First-principles data

crystal & space group & system & functional & result \\
\hline
LiMnPdGe & No. 216 & - & r2SCAN & volume 14.2 Å³ per atom \\
boron oxide & No. 63 & non-spin-polarized & r2SCAN+rVV10 & calculated least direct gap 6.55 eV \\
LaSI & P21/c & - & r2SCAN+rVV10 & magnetic moment 0.00 μB per atom \\
LiCr₂AsO₆ & No. 146 & - & r2SCAN+U & formation energy -2.05 eV per atom \\